Ta<sub>2</sub>Ti<sub>2</sub>WRu<sub>3</sub> (space group P4mm, No. 99), superlattice, 2/2 stacking | HSE06 | formation enthalpy -0.61 eV/atom
Rb2InGaAs2H2 (space group P3m1), 3 + 3 superlattice | HSE06 | formation enthalpy -0.41 eV/atom
CrFeCoRu (space group I-4m2, No. 119), superlattice, 1/1 stacking | LDA (remark: doubtful: it includes the strain energy of another functional's geometry) | formation enthalpy 0.04 eV/atom
Mg<sub>4</sub>ZnSiAl<sub>4</sub> (space group Pmma, No. 51), superlattice, 2/2 stacking | r2SCAN | formation enthalpy 0.06 eV/atom
Hf<sub>2</sub>ZrScNb<sub>4</sub> (space group Cmm2, No. 35), superlattice, 2/2 stacking | r2SCAN | formation enthalpy 0.11 eV/atom
Sr2GaNbO6 (space group Fm-3m) | N12 | formation enthalpy -2.68 eV/atom
rock-salt ScN | PET-OMat-S (machine-learned potential) | formation enthalpy -1.97 eV/atom; vs experiment: formation enthalpy -75 kcal/mol (298 K)
YGaCO (space group P6<sub>3</sub>mc, No. 186) | PBEsol | formation enthalpy -1.41 eV/atom
VCr<sub>2</sub> (space group Fd-3m, No. 227) | SevenNet-l3i5 (machine-learned potential) | formation enthalpy -0.09 eV/atom
Cu3Au-type ZrIr<sub>3</sub> | revTPSS (remark: doubtful: it includes the strain energy of another functional's geometry) | formation enthalpy -0.74 eV/atom
Sc<sub>2</sub>Al (space group P6<sub>3</sub>/mmc, No. 194) | r2SCAN | formation enthalpy -0.39 eV/atom
CaRu2Ni3 (space group P6/mmm) | PBEsol | formation enthalpy 0.16 eV/atom